Formula; Case; Method; Shortest N(adsorbate)-Ga(surface) bond length [angstrom]; Largest adsorption-induced change in N-H bond length [angstrom]
NH2 on an initially clean (110) surface of GaSb; molecular adsorbate, areal density 0.63 nm⁻²; r2SCAN+rVV10; 1.85; -0.015